DFT results

| formula | case | theory | d(B–I) for the bond formed by the reaction [Å] | Mayer bond order of the new B–I bond made by the reaction |
|---|---|---|---|---|
| the reactant complex of the gas-phase ligand exchange CuI + BCl3 → CuCl + BCl2I | singlet | ωB97X-D3(BJ) | 5.30 | 0.00 |